PET-OMAD-S (machine-learned potential) run on Al5BiN3P (R3m) finished: enthalpy of formation = -0.73 eV per atom
PBEsol run on CuNi3Au3In3 (P3m1) finished: enthalpy of formation = -0.08 eV per atom
optPBE-vdW run on Mo2NiPdSi2 (F-43m) (remark: doubtful: it includes the strain energy of another functional's geometry) finished: enthalpy of formation = 0.18 eV per atom
HSE06 run on CdI3Na (R-3) (remark: doubtful: it includes the strain energy of another functional's geometry) finished: enthalpy of formation = -1.02 eV per atom
LDA run on Ca5Ga4Pb (P4/mmm) finished: enthalpy of formation = -0.52 eV per atom
PBEsol run on Mn8PdRu3 (P4/mmm) (remark: doubtful) finished: enthalpy of formation = 0.13 eV per atom
PBEsol run on BaPtS6Te (P-31m) finished: enthalpy of formation = -0.39 eV per atom
vdW-DF2 run on Al6AuNiPt2 (P3m1) (remark: doubtful: it includes the strain energy of another functional's geometry) finished: enthalpy of formation = -0.67 eV per atom
r2SCAN run on Fe4Ni3Pd2Pt (P4mm) finished: enthalpy of formation = -0.09 eV per atom
r2SCAN run on Ti3Co3GeSi2 (P-6) finished: enthalpy of formation = -0.69 eV per atom
r2SCAN+SOC run on Y3Cd4Al2 (C2/m) (remark: doubtful: it includes the strain energy of another functional's geometry) finished: enthalpy of formation = -0.44 eV per atom
PBEsol run on GaIr7 (Fm-3m) finished: enthalpy of formation = -0.07 eV per atom
PBEsol run on gallium vanadate (P2/c) finished: enthalpy of formation = -2.18 eV per atom
MS1 run on CeRuAsO (P4/nmm) finished: enthalpy of formation = -1.96 eV per atom
PBEsol run on Ga2AlSb3 (F222) finished: enthalpy of formation = 0.02 eV per atom
r2SCAN run on Nb3Si2Sn2Ti (P-3m1), P-3m1 configuration, 5% heteroatomic pairs finished: enthalpy of formation = -0.29 eV per atom
AM05 run on Au7Ge (Fm-3m) finished: enthalpy of formation = 0.03 eV per atom
PBEsol run on SbTa5 (P2/m) finished: enthalpy of formation = -0.05 eV per atom
r2SCAN+rVV10 run on Cr2Fe5Ni (I4/mmm) (remark: doubtful) finished: enthalpy of formation = 0.09 eV per atom
rSCAN run on Ag5Pd5Sn2 (Pmmm) (remark: doubtful: it includes the strain energy of another functional's geometry) finished: enthalpy of formation = -0.19 eV per atom
RPA@r2SCAN run on C2CuK (P4/mmm) finished: enthalpy of formation = 0.18 eV per atom
PBEsol run on ZrV2Te4 (C2/m) finished: enthalpy of formation = -0.51 eV per atom
MACE-MPA-0 (machine-learned potential) run on Cd3SSe5Zn3 (Cm) finished: enthalpy of formation = -0.67 eV per atom
PET-OMAD-S (machine-learned potential) run on Pb3S3Sn2Te2 (R3m) finished: enthalpy of formation = -0.43 eV per atom